At the vdW-DF2 level, K2CdSbH [P21/m, no. 11] shows a computed bandgap energy of 0.73 eV.
At the DFT (PBEsol) level, the (100) surface plane of Mg2ScCu [I4/mmm, no. 139] (4.5 Å thick) shows a surface energy γ of 1.10 J/m2.
According to hybrid DFT (HSE06), the (100) surface plane of CaCu2O3 [Pmmn, no. 59] (8.1 Å thick) has a computed bandgap energy of 0.85 eV.
According to DFT (PBEsol), an Ir dopant on a Si site (Ir_Si) in Ba3SiO5 [I4/mcm, no. 140] (sublattice concentration 1/4) (remark: doubtful) has a computed widest band gap in the vicinity of the Fermi level of 1.291 eV.